Simulation summary

ZrYF7 [P2_1, no. 4] was studied in TASK, where its calculated energy difference ΔE_g between the smallest direct and fundamental band gaps in TASK equals 0.00 eV.